{"formula": "alpha-quartz silicon dioxide", "case": "copper–boron defect pair (Cu_i–B_Si), charge +1, spin 1/2, about C1 symmetry, nucleus: B with 4 O at 1.39 to 1.59 Å and 1 Cu at 2.53 Å, part of the defect, 2.53 Å from the atom with the most spin", "xc": "r²SCAN on HSE06 geometries", "remark": "in a test radical the isotropic part was over 25% off the all-electron value", "isotropic ¹¹B hyperfine coupling a [MHz]": -3.73, "axial ¹¹B hyperfine coupling b (A∥ = a + 2b) [MHz]": 1.19}
{"formula": "amorphous InGaZnO4 of low density (5.53 g/cm³)", "case": "O atom (bonded to 1 In and 2 Ga; 3.27 Å from the defect) at interstitial H (charge -1; as a hydroxyl; nearest metals Zn at 2.3 Å, In at 2.5 Å, In at 2.6 Å, In at 3.0 Å and Ga at 3.5 Å)", "xc": "LAK on r²SCAN geometries", "remark": "such values missed their lab check; a learned potential made the glass; metals trap two of the electrons, and in HSE06 such forms are almost never as stable as charge +1; includes a lasting rearrangement of the glass", "quadrupole coupling C_Q of ¹⁷O [MHz]": 5.34}
{"formula": "Ru(0001) (clean surface)", "case": "C atom (in C8H10ORu; bonded to O and Ru, and to 2 Ru of the surface) of reacted RuCpEt(CO)2 (split into C8H10ORu (on Ru) and CO (on Ru)), coverage 0.99 per nm²", "xc": "RPBE ΔSCF on r²SCAN+rVV10 geometries", "remark": "its lab check passed, but had no case like this; other products may be lower", "core-level C 1s binding energy (from the Fermi level, calibrated to one measured line) [eV]": 285.52}